DFT results

- cubic Al3GaP4 [No. 215], rhodium dopant on a gallium site, an ordered alloy, with the pure elements as reservoirs: HSE06 (remark: a hybrid suits this metal reservoir poorly; not checked against measurements) E_form (E_F at midgap) 1.87 eV, favoured charge state with the Fermi energy at the middle of the band gap 0.00 e, ΔE_f(q = +2) with the Fermi energy at the VBM 0.99 eV, ΔE_f(q = +1) with the Fermi energy at the VBM 1.11 eV, ΔE_f(q = 0) with the Fermi energy at the VBM 1.87 eV, ΔE_f(q = -1) with the Fermi energy at the VBM 3.05 eV
- ZrSiO4 [I41/amd], interstitial Ti, with the pure elements as reservoirs: rev-vdW-DF2 with HSE06 band edges (remark: a lower state may be missing; an unsure finite-size correction; not checked against measurements) E_form (E_F at midgap) 1.28 eV, favoured charge state with the Fermi energy at the middle of the band gap 3 e
- cubic AlGa3P4 [No. 215], argon at an interstitial site, an ordered alloy, with the pure elements as reservoirs: r2SCAN with HSE06 band edges (remark: a lower state may be missing; not checked against measurements) E_form (E_F at midgap) 5.78 eV, favoured charge state with the Fermi energy at the middle of the band gap 0.00 e
- tetragonal PTO, cerium dopant on a titanium site, with the pure elements as reservoirs: rev-vdW-DF2 with HSE06 band edges (remark: not checked against measurements) E_form (E_F at midgap) 0.57 eV, favoured charge state with the Fermi energy at the middle of the band gap 0.00 e